We ran r2SCAN on Ag5Zn6Al (Immm) and found that its ⟨V_Bader⟩(Ag) is 17.8 Å³, its ⟨V_Bader⟩(Zn) is 13.9 Å³ and its ⟨V_Bader⟩(Al) is 12.6 Å³.

When HfTi2NiPd3As4 (Pm) is calculated with r2SCAN, the ⟨V_Bader⟩(Hf) is 13.6 Å³, the ⟨V_Bader⟩(Ti) is 10.5 Å³, the ⟨V_Bader⟩(Ni) is 12.8 Å³, the ⟨V_Bader⟩(Pd) is 17.8 Å³ and the ⟨V_Bader⟩(As) is 20.5 Å³.

When Ti4VAu3 (P4/mmm) is calculated with r2SCAN, the ⟨V_Bader⟩(Ti) is 11.4 Å³, the ⟨V_Bader⟩(V) is 16.2 Å³ and the ⟨V_Bader⟩(Au) is 23.5 Å³.

When SrMgPd5P2 (P4/mmm) is calculated with r2SCAN, the ⟨V_Bader⟩(Sr) is 15.9 Å³, the ⟨V_Bader⟩(Mg) is 5.7 Å³, the ⟨V_Bader⟩(Pd) is 18.5 Å³ and the ⟨V_Bader⟩(P) is 16.4 Å³.

We ran r²SCAN+rVV10 on C26H24Cl2CoN8O10S2 (P-1) and found that its ⟨V_Bader⟩(Cl) is 5.4 Å³.

We ran r2SCAN on LaSnO (P4/nmm) and found that its ⟨V_Bader⟩(La) is 21.2 Å³, its ⟨V_Bader⟩(Sn) is 35.1 Å³ and its ⟨V_Bader⟩(O) is 14.1 Å³.

When Ti2RhPtAl2 (P-6m2) is calculated with r2SCAN, the ⟨V_Bader⟩(Ti) is 10.5 Å³, the ⟨V_Bader⟩(Rh) is 25.6 Å³, the ⟨V_Bader⟩(Pt) is 28.3 Å³ and the ⟨V_Bader⟩(Al) is 7.5 Å³.

When Sc4Hf2Zr (Immm) is calculated with r2SCAN, the ⟨V_Bader⟩(Sc) is 19.3 Å³, the ⟨V_Bader⟩(Hf) is 34.2 Å³ and the ⟨V_Bader⟩(Zr) is 20.1 Å³.